Simulation summary

With DFT-PBEsol, we obtain for CsSrCl<sub>3</sub> (cesium strontium chloride) (Cm, no. 8) (uniaxial strain ∥ [100]: -1.5%) a cell volume per atom of 35.5 Å3/atom.
With DFT-PBEsol, we obtain for ordered W<sub>0.5</sub>Mo<sub>0.5</sub>Pt (Pm, no. 6) (uniaxial strain ∥ [001]: +4.5%) a cell volume per atom of 15.3 Å3/atom.